Calculated properties

1. gallium nitride (GaN), Cd_{Ga}-Mg_{Ga} associate, charge 0, spin 1, about Cs symmetry, nucleus: Ga with 4 N at 1.92 to 1.95 Å, 3.82 Å from the atom with the most spin, mean of 2 alike: r2SCAN on HSE06 geometries quadrupole coupling eQVzz/h of ⁶⁹Ga -5.41 MHz, net spin on the atom (in its Voronoi cell) 0.000 electrons
2. monoclinic gallium oxide, Li_{Ga}-Sn_{Ga} associate, charge +1, spin 1, on the Ga site with 4 O at a mean 1.84 Å and the Ga site with 6 O at a mean 2.00 Å, about Cs symmetry, nucleus: Ga with 4 O at 1.82 to 1.86 Å, 3.3 Å from the atom with the most spin: DD-PBE0 on HSE06 geometries quadrupole coupling eQVzz/h of ⁶⁹Ga -18.7 MHz, net spin on the atom (in its Voronoi cell) -0.003 electrons